DFT results

According to GGA-PBEsol, the (010) surface of Y₆Sb₅Se (C2/m, monoclinic) (6.4-Å-thick slab) has a surface energy per unit area of 1.2 J m⁻².
At the r2SCAN meta-GGA level, the (010) surface of InGaAsSb (Cm, monoclinic) (4.3-Å-thick slab) shows a conduction band minimum below the vacuum level of 3.7 eV.